ZrNi2Rh (Cmcm), (001) slab
functional: DFT-r2SCAN
surface energy per unit area: 2.16 J m⁻²

Li2SrP2 (I4/mmm)
functional: the study of doping limits (r²SCAN, against HSE06's band edges)
depth of the n-type pinning level below the bottom of the conduction band: -0.261 eV
p-type doping limit relative to the valence band maximum: -1.25 eV

SrBe3O4 (P-62c)
functional: r²SCAN+rVV10
bulk modulus K: 150 GPa

Ag16Hg8PtGe7O32 (P1)
functional: DFT-r2SCAN
bulk modulus K: 54 GPa